Calculated properties

| formula | space group | case | theory | calculated band gap [eV] |
|---|---|---|---|---|
| Ir2 P2 Sr1 | I4/mmm | uniaxial strain ε = -1.5% along [110] | SG4 | 0.0 |
| Ca1 I6 K1 Na1 Sr1 | R3 | uniaxial strain ε = -2% along [11-20] | hybrid DFT (HSE06) | 5.2 |
| Ga1 N8 Sc1 Y6 | P2/m | - | hybrid DFT (HSE06) | 1.3 |
| Co2 Ru1 Si2 | R3m | - | DFT (PBEsol) | 0.0 |
| Hg1 N2 | C2/m | under 0.5 GPa pressure | MN15 | 1.4 |
| Ga1 In1 Na2 Te4 | Pmm2 | - | hybrid DFT (HSE06) | 1.3 |
| Cr1 Rh2 Te4 | C2/m | - | hybrid DFT (HSE06) | 0.0 |
| Mn1 Pt1 S3 Se1 | Cm | - | TASK | 0.0 |
| C<sub>5</sub>H<sub>5</sub>NSe<sub>3</sub> | P-1 | - | HSE06+D3(BJ) | 1.4 |
| Ag5 Al7 | Amm2 | - | DFT (PBEsol) | 0.0 |
| In2 Lu1 Mg1 Pd4 | R-3m | +1.5% [0001] uniaxial strain, lateral dimensions fixed | DFT (r2SCAN) | 0.0 |
| Cu1 K1 Mg1 S2 | P2/c | - | hybrid DFT (HSE06) | 3.6 |